Simulation summary

compound & space group & case & theory & remark & result \\
\hline
Mg$_{2}$Si & Pnma, #62 & silver substitutional on magnesium (Ag$_{\mathrm{Mg}}$) (12-fold site), on 1 of 16 sublattice sites & PBEsol & - & substitution energy 0.13 eV \\
RhCo8 & I4/mmm & neutral Co vacancy (next to 11 Co and 1 Rh), 27-atom cell, Rh-rich & r²SCAN & - & formation energy 1.78 eV \\
RhCu$_{5}$ & R32, #155 & (10-10) surface, d$_{slab}$ = 6.4 Å & HSE06 & - & density of states within about 0.2 eV of the Fermi level 0.368 states/eV per atom \\
Ruddlesden–Popper Sr$_{3}$Ti$_{2}$O$_{7}$ & I4/mmm, #139 & phosphorus substitutional on titanium (P$_{\mathrm{Ti}}$), on 1 of 8 sublattice sites & HSE06 & doubtful & net spin moment of the cell 0.000 μB; largest spin moment on one atom 0.000 μB \\
CdZn$_{3}$S$_{2}$Se$_{2}$ & Cm, #8 & (010) surface, d$_{slab}$ = 9.9 Å & PBEsol & - & electron affinity 3.99 eV \\
La$_{2}$CuAl$_{6}$Si$_{4}$ & R-3m, #166 & (10-11) surface, d$_{slab}$ = 10.8 Å & PET-OMAD-S (machine-learned potential) & - & surface energy 1.11 J/m2 \\
Sc6Sb2As3Te & C2/m & neutral Sb vacancy, 36-atom cell, from the pure elements & PET-OMat-S (machine-learned potential) & - & formation energy 2.48 eV \\
In15NiSe16 & P3m1 & - & HISS & - & theoretical gap between filled and empty levels 0.119 eV; largest spin moment on one atom 1.656 μB \\
Cs$_{2}$InCrI$_{5}$Cl & I4mm, #107 & - & HISS & not the ground state & largest spin moment on one atom 3.136 μB \\
La$_{6}$CN$_{2}$ & P-1, #2 & (110) surface, d$_{slab}$ = 6.2 Å & HSE06 & doubtful: it includes the strain energy of another functional's geometry & surface energy 0.71 J/m2 \\
LaPd$_{4}$Al & Cmmm, #65 & neutral vacancy on the lanthanum sublattice (V$_{\mathrm{La}}$), calculated in a cell of 36 atoms & r²SCAN & - & density of states within about 0.4 eV of the Fermi level 0.341 states/eV per atom \\
Zr$_{8}$Au & I4/mmm, #139 & (001) surface, d$_{slab}$ = 8.4 Å & r²SCAN & - & mean distance to the nearest neighbour 2.993 Å; distance between the film's outermost nuclei 6.490 Å; shortest distance between two atoms 2.935 Å \\
CrSnO$_{4}$ & I-4m2, #119 & neutral interstitial chromium (Cr$_{\mathrm{i}}$), calculated in a cell of 30 atoms & HSEsol & - & net spin moment of the cell 16 μB; largest spin moment on one atom 2.481 μB \\
Nb$_{4}$Mn$_{5}$Al & P4/mmm, #123 & neutral vacancy on the manganese sublattice (V$_{\mathrm{Mn}}$) (next to 6 Mn and 8 Nb), calculated in a cell of 40 atoms & r²SCAN & - & density of states within about 0.4 eV of the Fermi level 0.523 states/eV per atom; spin polarisation near the Fermi level 2.47 %; largest spin moment on one atom 3.511 μB \\
LaPd$_{4}$B & P6/mmm, #191 & - & OFR2 & - & density of states within about 0.4 eV of the Fermi level 0.379 states/eV per atom \\
HHgOF & Pmn2$_{1}$, #31 & - & SevenNet-0+D3(BJ) (machine-learned potential) & - & formation energy -1.08 eV/atom \\